First-principles data

- chalcopyrite CuGaS2 [I-42d], started as Cc: revPBE+D3(BJ) formation energy per atom -0.71 eV/atom
- TaTi3Si3Ge [Pm]: PW91 (remark: doubtful: it includes the strain energy of another functional's geometry) formation energy per atom -0.62 eV/atom
- HfNbSi4 [Amm2]: PBEsol formation energy per atom -0.57 eV/atom
- CaSrRu2O6 [Imm2]: PBE formation energy per atom -1.81 eV/atom
- InGaPAs [R3m]: PBE formation energy per atom -0.25 eV/atom
- RuFe [Pm-3m]: WC formation energy per atom 0.20 eV/atom
- NbPtS4 [P2/m]: r²SCAN (remark: doubtful: it includes the strain energy of another functional's geometry) formation energy per atom -0.68 eV/atom
- SbGaAlP3 [Imm2]: PBEsol formation energy per atom -0.06 eV/atom
- VAl2Ge [P4/mmm]: PBE formation energy per atom -0.01 eV/atom
- HfZr2N3 [I4/mmm]: LDA (remark: doubtful: it includes the strain energy of another functional's geometry) formation energy per atom -2.40 eV/atom
- BaTaS3 [P63/mmc]: PET-OMat-S (machine-learned potential) formation energy per atom -1.51 eV/atom
- In2Al2NAs3 [R3m]: PBE (remark: doubtful: it includes the strain energy of another functional's geometry) formation energy per atom -0.20 eV/atom
- Ba5Mn3O10 [I4/mmm]: PBE+U formation energy per atom -2.50 eV/atom
- LaYCu2O4 [C2/m]: PBE formation energy per atom -2.37 eV/atom
- AlGe2TaO6 [Fm-3m]: vdW-DF-C09 (remark: doubtful: it includes the strain energy of another functional's geometry) formation energy per atom -2.19 eV/atom
- NiSi [P63/mmc], started as NiAs type: vdW-DF2 formation energy per atom -0.18 eV/atom; vs measured: NiSi (Pnma): formation enthalpy = -89.6 kJ/mol (298 K)
- SnMgSeTe [R3m]: LDA formation energy per atom -0.70 eV/atom
- Pb2TiSnO6 [I4/m]: PBEsol formation energy per atom -1.91 eV/atom
- BaBe3O4 [P-62c]: r²SCAN (remark: doubtful: it includes the strain energy of another functional's geometry) formation energy per atom -2.96 eV/atom
- BaSrPbSnO6 [I-4]: PBE formation energy per atom -1.95 eV/atom
- ordered Sc0.75In0.25N [C2/m]: rev-vdW-DF2 formation energy per atom -1.58 eV/atom
- Y2ScInN4 [P2/m]: PET-MAD-S 1.6 (machine-learned potential) formation energy per atom -1.53 eV/atom
- HfPtTe4 [P2/m]: PBE+D3(BJ) formation energy per atom -0.47 eV/atom
- W3RuCN3 [P3m1]: PBEsol formation energy per atom -0.09 eV/atom